First-principles data

Formula & System & Functional & Remark & Segregation energy from an interstitial site in bulk Mo (negative if bound) [eV] \\
\hline
oxygen at the [1$\bar{1}$0] tilt Σ3 (111) symmetric coincidence-site-lattice grain boundary in BCC Mo & solute swapped for a Mo atom 1.3 Å from the plane of the boundary, one per 0.69 nm² of boundary area & r2SCAN & this method missed its lab check & -1.77 \\